Calculated properties

| compound | space group | case | method | remark | result |
|---|---|---|---|---|---|
| reaction Al(N(CH3)2)2(Cp)* → Al(N(CH3)2)2* + (Cp)* on Al/Cu-terminated η2-CuAl(001) (axes b < c < a) | - | - | r2SCAN+rVV10//rev-vdW-DF2 | the same calculation in rev-vdW-DF2 missed its lab check; an adsorbate's ring lies on the surface, and has nearly left its metal; the barrier may be too low, as DFT didn't follow the whole path | Ea from the adsorbed reactant 0.78 eV |
| amorphous In-Ga-Zn oxide (In:Ga:Zn = 2:1:1) | - | O atom (neighbours In at 2.08 Å (which has 5 O), In at 2.10 Å (4 O), In at 2.27 Å (4 O), In at 2.30 Å (5 O); 2.69 Å from the defect) at an O vacancy (charge 0; the missing O was bonded to 3 In and 1 Zn; nearest metals Zn at 1.5 Å, In at 2.1 Å, In at 2.1 Å, In at 2.6 Å and In at 3.5 Å) | HSE06 on r2SCAN geometries | such values missed their lab check; a learned potential made the glass; it may ionize in a larger cell; the sign means little, as η is near 1 | electric quadrupole coupling constant C_Q of the O-17 nucleus 2.28 MHz; asymmetry ηQ of the quadrupole coupling tensor 0.98 |
| wurtzite aluminum nitride | P6_3mc | Sc-vacancy pair (Sc_{Al}–V_{N}), charge -1, spin 1, about Cs symmetry, nucleus: Al with 4 N at 1.86 to 1.93 Å, 3.05 Å from the atom with the most spin | r2SCAN on HSE06 geometries | the isotropic part lacks core polarization | ²⁷Al isotropic hyperfine coupling constant -5.58 MHz; ²⁷Al anisotropic hyperfine constant b (A∥ = a + 2b) 1.28 MHz |
| bare wurtzite ZnO(10-10) | - | N atom (in C4H10N; bonded to 2 C, and to 2 Zn of the surface) of the adsorbed product of the step SiH2(NEt2)2 → SiH2(NEt2)* + NEt2*, coverage 0.75 per nm² | r2SCAN on r2SCAN+rVV10 geometries | the product may have lower forms | ground-state partial charge on N from Bader analysis -1.19 e; QTAIM charge of N in the presence of the core hole, including the hole's charge -1.17 e; gain in QTAIM electron population of the adsorbate due to the core hole (exaggerates the charge transfer) 0.39 |